Calculated properties

hexagonal tungsten carbide (WC) [P$\bar{6}$m2], Cr at the W position (Cr$_\text{W}$) by optB86b-vdW on r2SCAN geometries (remark: not checked against measurements) → solution energy of Cr relative to bulk Cr and bulk W 0.73 eV
tetragonal iridium oxide (IrO$_{2}$) [P4$_{2}$/mnm], N at an interstitial site (N$_\text{i}$), N kicks out one O and occupies its site, N$_{2}$ partial pressure of 1 bar, neglecting compound formation by r2SCAN+rVV10 on rescaled r2SCAN geometries (remark: not checked against measurements) → log10 of the nitrogen solubility (atoms per host atom) at 100 °C -57.7, log10 of the nitrogen solubility (atoms per host atom) at 400 °C -34.1, log10 of the nitrogen solubility (atoms per host atom) at 800 °C -23.0
IGZO (InGaZnO$_{4}$), recoiling O atom, layered, Ga/Zn-ordered, axes b < a < c, PKA bonded to 2 Ga and 2 Zn, 182-atom supercell, 0 K, recoil along [-0.03 -1 -0.16], 44° from the closest bond direction, impact parameter 0.7 Å to the Ga atom 3.9 Å ahead, single trajectory, recoil energy 17.2 eV by r2SCAN molecular dynamics (remark: may be off, as a trajectory didn't conserve energy well) → time to peak potential energy 105.5 fs, PKA displacement at the potential energy maximum 4.35 Å, closest approach between any two gallium atoms in the cell 2.97 Å, d$_{min}$(Ga–In) reached in the cell 3.18 Å, d$_{min}$(Ga–O) reached in the cell 1.66 Å, d$_{min}$(Ga–Zn) reached in the cell 2.50 Å
the gas-phase oxidative addition Ir(CH2CHCH2)(CO)2 + HI → IrH(CH2CHCH2)I(CO)2 by r2SCAN-D4//ωB97X-D3(BJ) (remark: the same calculation in ωB97M-V missed its lab check on transition metals' reaction enthalpies; the path may end in a higher isomer of the product) → H(products) − H(reactants) at 298 K -107.3 kJ/mol
vacant O site in amorphous In–Ta oxide (In:Ta = 5:1), mean over sites, Fermi level at the conduction band minimum, against ½O$_{2}$ by DD-PBE0 (remark: a learned potential made the glass; not checked against measurements; single trapped electrons weren't searched, and may be lower in hybrids) → energy required to form the defect in charge state +2 3.17 eV
Si3Ge (P-4m2) with P on 1.04% of the Si sites (3.8×10²⁰ cm⁻³), ordered alloy, periodic array of neutral dopants, site beside 4 Si, at the undoped r2SCAN lattice, site symmetry -42m, no spin-orbit coupling by TASK on r2SCAN geometries (remark: the same calculation in HSE06 missed its lab check; another form is close in energy, and other methods may prefer it) → calculated E$_{g}$(doped) − E$_{g}$(undoped), taken between host-like band edges -0.011 eV
cubic gallium antimonide (GaSb) [F$\bar{4}$3m], one-dimensional strain normal to (100), laterally clamped by HSE06 on r2SCAN geometries (remark: not checked against measurements; a rough estimate, from a coarse k-mesh) → σ$_{ideal}$ (uniaxial strain, est. at r2SCAN ε$_{peak}$) 14.0 GPa
pristine ($\bar{1}$11) facet of m-ZrO$_{2}$, surface Zr atom (bonded to 6 O, and to N of the adsorbate; 1.1 Å below the adsorbate-free surface's top heavy atom) beside intact adsorbed HNMe2, adsorbed at a surface density of 0.75 × 10¹⁴ per cm² by r2SCAN ΔSCF on r2SCAN+rVV10 geometries (remark: its lab check passed, but had no case like this; its calibration, in a metal, may not carry over; less sure for a transition metal in a compound) → BE(Zr 3d5/2) relative to E$_{vac}$ of the surface prior to adsorption (single-line experimental calibration) 186.84 eV
O$_{2}$ on the hfac-covered Rh(111) surface (1.3 hfac nm⁻²), 1.57 nm² cell, hfac: hexafluoroacetylacetonate by rev-vdW-DF2 → Bader charge on the adsorbate (net) -0.70 e, adsorbate-induced work function change 0.10 eV, upper end of the adsorbate's harmonic vibrational spectrum 702 cm⁻¹
4H-SiC(11$\bar{2}$0), clean before adsorbing 3.7 Cl nm⁻², periodic surface cell, 1.07 nm² in area by r2SCAN+rVV10 (remark: this method missed its lab check on level shifts) → ΔE$_{vac}$ vs. the unmodified surface (referenced to the potential deep in the slab) 0.45 eV
reaction Ru(Me-amd)2(CO)2* → Ru(Me-amd)(CO)2* + Me-amd* on Ru(0001) precovered with 5.7 NH per nm², 1.59 nm² cell, Me-amd: N,N'-dimethylacetamidinate by harmonic transition-state theory on r2SCAN+rVV10//rev-vdW-DF2 (remark: the same calculation in rev-vdW-DF2 missed its lab check on clean surfaces' barriers; may be too fast, as any rise to the separated fragments isn't counted) → base-10 logarithm of the forward reaction rate constant in s⁻¹ at 200 °C 6.2, base-10 logarithm of the forward reaction rate constant in s⁻¹ at 300 °C 7.5, base-10 logarithm of the forward reaction rate constant in s⁻¹ at 400 °C 8.4, log10 γ (reaction probability per gas-phase collision with the surface, no blocking by the layer, 300 °C) 0.0
bilayer of BiTeBr (Te-Bi-Br from the bottom) on BiTeBr (Br-Bi-Te from the bottom) sliding from AcB CbA to AcB AcB stacking, stacking listed bottom to top, anions in uppercase by LDA (remark: not checked against measurements) → lattice constant (fixed at the monolayer value) 4.211 Å, sliding barrier (out of AcB AcB stacking) 50.60 meV per unit cell, sliding barrier per area (out of AcB AcB stacking) 3.296 meV/Å², sliding barrier (out of AcB CbA stacking) 13.40 meV per unit cell, peak interlayer shear stress (out of AcB AcB stacking) 651 MPa
W(CO)$_{6}$ adsorbed on a freestanding MoS$_{2}$ monolayer with one S vacancy per 16 top-layer S sites, coverage 0.72 per nm², reacted: split into WC5O5 (unbound) and CO (on Mo), 1 W-C bond opened and 1 W-O bond formed by ωB97M-V//r2SCAN+rVV10 (remark: not checked against measurements; other products may be lower) → energy change on reactive adsorption of the gas-phase molecule (negative if exothermic) -0.72 eV
gaseous BEt2Cl, name: chlorodiethylborane by G0W0@ωB97X-D3(BJ)//ωB97X-D3(BJ) → binding energy of occupied level 1, counted from the highest, with levels of like energy grouped 10.6 eV, binding energy of occupied level 2, counted from the highest, with levels of like energy grouped 11.9 eV, binding energy of occupied level 3, counted from the highest, with levels of like energy grouped 11.9 eV, binding energy of occupied level 4, counted from the highest, with levels of like energy grouped 12.2 eV, binding energy of occupied level 5, counted from the highest, with levels of like energy grouped 12.7 eV, binding energy of occupied level 6, counted from the highest, with levels of like energy grouped 13.0 eV
clean (10$\bar{1}$0)-oriented AlN surface, reaction GeH4(g) → GeH3* + H* (dissociative adsorption; GeH3 goes to the N atom and H to the Al atom) at two bonded surface atoms (bare Al and bare N), slab model with a 1.23 nm² lateral cell by RPBE//r2SCAN+rVV10 (remark: not checked against measurements) → adsorption energy before reaction, E(adsorbed) − E(separated) -0.04 eV, energy of the product relative to the separated reactants -1.25 eV, reaction energy for the lowest-energy site found, from separated reactants to product -1.70 eV
breaking of the Ge-Si bond in a cluster model of SiGe, GeH$_{2}$(SiH$_{3}$)-SiH$_{3}$, on reaction with HF in the aqueous phase, extra explicit H2O: 2, etchant: 1 mol/L, pathway: direct, no adduct by r2SCAN-D4/SMD//B3LYP-D4 (remark: this method missed its lab check; ωB97M-V's barriers for Ge and SiGe are far above those from measured etch rates) → activation free energy at 25 °C (largest rise from the reactants or any earlier minimum) 181.9 kJ/mol, per-bond log10 TST rate (rate in s⁻¹) for 1 M etchant at T = 25 °C -19.1
amorphous InGaZnO_x (In/Ga/Zn molar ratio 4/2/3), O atom (bonded to 2 In, 1 Ga and 1 Zn; 3.65 Å from the defect) at an O vacancy holding one H (charge -1; as H on metal; the missing O was bonded to 1 In, 1 Ga and 2 Zn; nearest metals Zn at 1.6 Å, Ga at 1.7 Å, Zn at 2.0 Å, In at 2.6 Å and Zn at 3.2 Å) by LAK on r2SCAN geometries (remark: such values missed their lab check; a learned potential made the glass; it may ionize in a larger cell; metals trap two of the electrons, and in HSE06 such forms are almost never as stable as charge +1) → ¹⁷O quadrupolar coupling constant C_Q -2.54 MHz
Ti_3 on ML 1T-PtSe$_{2}$, most stable isomer identified, with any surface reaction by PBEsol (remark: the same calculation in r2SCAN+rVV10 missed its lab check; an atom lies within the surface; it reacts with the surface, and a lower structure may well be missing) → cluster binding energy per atom vs. separated adatoms on the surface (positive = bound) 0.76 eV, energy per atom relative to the bulk metal -1.15 eV, energy released per atom on forming the adsorbed cluster from free gas-phase atoms (positive if exothermic) 6.97 eV
otherwise clean (001) surface of InAs in the β2(2×4) structure, reaction AsH2C(CH3)3(g) + Cl* → AsHC(CH3)3* + HCl(g) (exchange with a surface group; the molecule's H atom bonds to the surface group's Cl atom, and the rest of the molecule stays on the surface) at a surface In atom at the trench's edge, next to an H-covered As atom, in-plane cell area 2.96 nm² by r2SCAN+rVV10 (remark: the saddle may be that of another motion) → ZPE correction to the activation barrier, relative to the adsorbed state -0.05 eV, zero-point correction to E$_{TS}$, with the separated reactants as the zero of energy -0.04 eV
N_O defect near the interface between amorphous HfO$_{2}$ and the amorphous InGaZn$_{4}$O$_{7}$ beneath it, 6.5 Å deep in the a-InGaZn$_{4}$O$_{7}$ layer measured from interface 2, bonded to 1 Ga, 1 In and 2 Zn by r2SCAN (remark: one site in one model; a metastable level in HSE06; the glass itself may hold the carrier; includes a wider rearrangement of the stack; not converged with the cell's size; the same calculation in HSE06 missed its lab check) → E$_{t}$ − E$_{v}$ (+2/+1), a-InGaZn$_{4}$O$_{7}$ 1.30 eV, E$_{t}$ − E$_{v}$ (+1/0), a-InGaZn$_{4}$O$_{7}$ 0.25 eV
cubic AlIr [Pm$\bar{3}$m], Mo at the Ir position (Mo$_\text{Ir}$) by PBEsol on r2SCAN geometries (remark: not checked against measurements; may not be converged with the cell's size) → solution energy of Mo relative to bulk Mo and bulk Ir 1.10 eV
amorphous InGaZnO_x (In/Ga/Zn molar ratio 1/4/1), In atom (bonded to 5 O at 2.08 to 2.20 Å), pristine structure from quench run 6 by r2SCAN with semicore states (remark: such values missed their lab check, which had only other elements; a learned potential made the glass; the sign means little, as η is near 1) → ¹¹⁵In quadrupolar coupling constant C_Q 175 MHz
reaction Ni(EtCp)2* → Ni(EtCp)* + (EtCp)* on Ni/Si-terminated NiSi(111) precovered with 3.9 CH3 per nm², slab area 1.54 × 10⁻¹⁴ cm² per cell by rev-vdW-DF2 (remark: this method missed its lab check on clean surfaces' barriers; a lower path may have been missed; DFT didn't follow the whole path) → activation energy from the adsorbed reactant 1.23 eV
a single Co adatom on one layer of pseudomorphic Zn on Cu(100) by RPBE (remark: the same calculation in r2SCAN+rVV10 missed its lab check on metal adatoms; a lower site may have been missed; the adatom is metastable, as it's lower once it enters or rearranges the surface; the adatom is partly embedded, or the surface buckles under it; the added element's arrangement is assumed) → E$_{ads}$ (vs. isolated atom, negative = bound) -2.937 eV
gas-phase oxidative addition Ru(PhEt) + HF → RuH(PhEt)F, PhEt: ethylbenzene by PW6B95-D3(BJ)//ωB97X-D3(BJ) (ωB97X-V for some structures) (remark: the same calculation in ωB97M-V missed its lab check on activation energies) → enthalpy barrier at 298 K with respect to the free reactants on the triplet potential energy surface 29.8 kJ/mol
gas-phase proton-transfer reaction TaBr$_{3}$F$_{2}$ + HF → TaBr$_{2}$F$_{3}$ + HBr by transition-state theory with Eckart tunneling on CCSD(T)//ωB97X-D3(BJ) (remark: the same calculation in ωB97M-V missed its lab check on rates; its basis overbinds saddles with such heavy atoms, so the barrier is probably too low) → log10 k$_{HPL}$ at 100 °C (k in cm³/molecule/s) -12.7, log10 k$_{HPL}$ at 200 °C (k in cm³/molecule/s) -12.8, log10 k$_{HPL}$ at 300 °C (k in cm³/molecule/s) -12.8, log10 k$_{HPL}$ at 400 °C (k in cm³/molecule/s) -12.7
cubic carbon (C) [Fd$\bar{3}$m], substitutional Se atom (Se$_\text{C}$), charge -1, spin 1/2, about Cs symmetry, nucleus: C with 4 C at 1.51 to 1.55 Å, 3.78 Å from the atom with the most spin, mean of 2 alike by HSE06 (remark: this charge is never the stable one; probably depends on the cell's size) → A$_{iso}$(¹³C) 27.0 MHz, dipolar ¹³C hyperfine coupling constant T (A∥ = a$_{iso}$ + 2T) 1.03 MHz, spin density integrated over the atom's Voronoi cell 0.012 electrons, s-projected spin magnetization within the atom's PAW sphere 0.004 electrons, p-projected spin magnetization within the atom's PAW sphere 0.006 electrons
Ge(100)-(2×1), with one H on each dimer atom, after adsorbing 6.3 O per nm², reaction O(g) → O(surface), 1.28 nm² cell by rev-vdW-DF2//r2SCAN+rVV10 (remark: r2SCAN+rVV10 missed its lab check on metals; a rebuilt layer, which a real surface needn't reach) → cumulative average reaction energy up to this coverage, starting from zero -5.70 eV
β-Si$_{3}$N$_{4}$(10$\bar{1}$0) (4.5 NH$_{2}$/nm², 4.5 NH/nm²) after F substitution of 4.5 NH$_{2}$/nm², periodic surface cell, 1.32 nm² in area by r2SCAN+rVV10 → avg. Bader partial charge, added F on 1 Si -0.87 e, mean F-Si bond length for added F bonded to 1 Si 1.587 Å
cubic boron arsenide [F$\bar{4}$3m], Mn at the B position (Mn$_\text{B}$), lowest formation energy configuration for each q by HSE06 (remark: not checked against measurements) → ε(0/−1) − E$_{v}$ 0.48 eV, pressure coefficient of the (0/-1) charge transition level with respect to the valence band edge 6 meV/GPa, pressure coefficient of the depth of the (0/-1) charge transition level below the conduction band edge -13 meV/GPa
the aqueous cleavage of the Si-Ge bond of Si(OH)3-GeH3 (a cluster model of SiGe) by NH2O⁻, 3 further explicit waters, etchant at 1 mol/L, associative path by r2SCAN-D4/SMD//B3LYP-D4 (remark: this method missed its lab check) → product-complex free energy at 25 °C, referenced to the free reactants -101.8 kJ/mol
rutile titanium dioxide [P4$_{2}$/mnm], Co at the Ti position (Co$_\text{Ti}$), charge -1, spin 2, about D2h symmetry, nucleus: O with 2 Ti at 1.90 Å and 1 Co at 2.01 Å, 2.01 Å from the atom with the most spin, mean of 4 alike by HSE06 (remark: the ground state is unsure) → oxygen-17 hyperfine interaction tensor eigenvalue closest to zero -7.96 MHz, ¹⁷O principal hyperfine coupling constant (middle by magnitude) -12.1 MHz, largest-magnitude principal value of the ¹⁷O hyperfine tensor -19.9 MHz, core-polarisation term of the isotropic ¹⁷O HFCC 3.68 MHz